| Formula | Symmetry | Case | Theory | Work function [eV] |
|---|---|---|---|---|
| Y2RuIn3 | P63/mmc | (10-10) surface, 15.0 Å film | r2SCAN | 3.41 |